Simulation summary

formula, symmetry, case, theory, remark, result, experiment
AlGa, Pm, "neutral Ga monovacancy (next to 9 Al and 3 Ga), cell size N_atoms = 32", DFT (r2SCAN), -, mean density of states in a window of roughly ±0.4 eV centred on E_F 0.344 states/eV per atom, -
Mo2WC3, P-6m2, -, DFT-PBEsol, -, formation energy from the elements -0.2 eV atom⁻¹, -
LaPt2GeSi, -, "(010) film, about 11 Å thick ({100} on the underlying tetragonal axes), with Lu for the outermost La", r²SCAN+SOC, -, mean density of states in a window of roughly ±0.2 eV centred on E_F 0.443 states/eV per atom, -
AgLi(10-10) slab, P6_3/mmc, 12.7 Å thick film, DFT-PBE, -, work function 3.4 eV, -
CdZnSe2(11-20) slab, R3m, 6.2 Å thick film, DFT-PBEsol, -, mean NN distance 2.451 Å; vertical distance between the film's topmost and bottommost nuclei 4.645 Å; shortest interatomic distance 2.381 Å, -
Zr2Hf2S5Se3, -, atomically thin sheet, DFT-PBEsol, -, direction-averaged hole mass m_h (harmonic mean) 0.187 m_e, -
NbTiP2(100) slab, Imm2, 8.3 Å thick film, DFT-PBEsol, doubtful: it includes the strain energy of another functional's geometry, surface energy per unit area 2.7 J/m2, -
elemental iron, -, "(001) slab, around 9 angstroms thick, outermost iron swapped out for cobalt", DFT-PBEsol, -, mean density of states in a window of roughly ±0.2 eV centred on E_F 1.462 states/eV per atom; spin polarization near E_F -65.19 %; largest atomic spin magnetic moment 2.424 μB, -
H4CdZnO4, P2/m, -, rev-vdW-DF2, -, direction-averaged hole mass m_h (harmonic mean) 1.237 m_e, -
BiRu3Hf3AsP, P-6, -, PET-OMat-S (machine-learned potential), -, B_0 150 GPa, -
CaB2PtO6, R-3, "Si substituting for B, 25% Si", DFT-PBEsol, -, total magnetization of the cell 1 μB; largest atomic spin magnetic moment 0.510 μB, -
ZnCd2SeTe2, Imm2, -, DFT (r2SCAN), -, direction-averaged hole mass m_h (harmonic mean) 0.216 m_e, -
HgCdSe2, P-4m2, "Bi atom occupying a Se lattice site, 6.25% Bi-doped", DFT-PBEsol, -, unit-cell edge length a 4.347 Å; lattice parameter c 6.154 Å; average distance from the impurity site to the 4 nearest atoms 2.802 Å; volume change per atom 1.529 %, -
hcp Ag, P63/mmc, "(10-10) surface, 9.9 Å film", DFT-PBEsol, -, work function 4.5 eV, Ag (Fm-3m): work function = 4.52 eV
Ag2Sr(110) slab, Imma, 10.3 Å thick film, DFT-PBE, -, mean NN distance 2.965 Å; vertical distance between the film's topmost and bottommost nuclei 9.512 Å; shortest interatomic distance 2.796 Å, -
CdMgSTe(11-20) slab, P3m1, 6.5 Å thick film, HSE06@PBE, -, calculated minimum vertical band gap 2.881 eV, -
NaKI2(11-20) slab, R-3m, 9.4 Å thick film, PW91, -, CBM depth below vacuum 1.6 eV, -
ZrHf5N6, C2/m, "neutral Hf monovacancy (site 2 of 3), cell size N_atoms = 36", DFT-PBEsol, -, average outward relaxation of the first-neighbor shell around the defect 0.076 Å; maximum host-atom displacement Δr_max 0.106 Å, -
niobium monoarsenide(110) slab, I4_1md, 7.3 Å thick film, DFT-PBEsol, -, work function 4.1 eV, -
Mo2Ta2O11, R-3m, -, PBE+D3(BJ), -, formation energy from the elements -2.4 eV atom⁻¹, -
Ga7Te10, R32, "neutral Ga vacancy (site 3 of 3), 34-atom cell, Te-rich", MACE-MPA-0 (machine-learned potential), -, E_form 0.7 eV, -
In2AsSb(11-20) slab, P3m1, 6.8 Å thick film, hybrid DFT (HSE06), -, ionization potential (IP) 5.4 eV, -
wurtzite CdS, P63mc, "Cl substituting for S, 1 in 18", DFT-PBE, -, unit-cell edge length a 4.225 Å; lattice parameter c 6.897 Å; average distance from the impurity site to the 4 nearest atoms 2.834 Å; volume change per atom 1.857 %, -
Zn4HgSe4Te, Imm2, -, DFT-PBE, -, atomic volume 26 Å^3/atom, -
Li2IrGa, F-43m, "(110) surface, 8.4 Å film", DFT (r2SCAN), -, mean density of states in a window of roughly ±0.2 eV centred on E_F 0.415 states/eV per atom, -
Sc5YN6, P2/m, -, DFT-PBEsol, -, mean nearest-neighbour (NN) distance of scandium for a coordination number of 6 2.256 Å, -
HgMgSi2S5O, P1, -, r²SCAN+D3(BJ), doubtful: it includes the strain energy of another functional's geometry, mixing enthalpy with respect to R3 MgHgSi2O6 and R3 MgHgSi2S6 92.67 meV atom⁻¹, -
SnGeSTe(11-20) slab, R3m, 6.2 Å thick film, DFT (r2SCAN), -, CBM depth below vacuum 4.1 eV, -
Re2SiGe, P2_1, -, DFT-PBEsol, -, mean density of states in a window of roughly ±0.2 eV centred on E_F 0.711 states/eV per atom, -
SnSi5, P-3m1, "B atom occupying a Si lattice site (site 4 of 5), on 1 of 30 sublattice sites", DFT-PBEsol, -, ΔE_sub 0.1 eV, -
lanthanum yttriate(11-20) slab, P-3m1, 5.6 Å thick film, DFT (r2SCAN), doubtful: the cell's symmetry or starting geometry may have kept it from a lower structure, ionization potential (IP) 3.9 eV, -
zirconium(IV) oxide(100) slab, P4_2/nmc, 9.0 Å thick film, DFT-PBE, -, calculated energy gap 3.0 eV, "bulk ZrO2 (tetragonal, P42/nmc): band gap = 5.78 eV (direct)"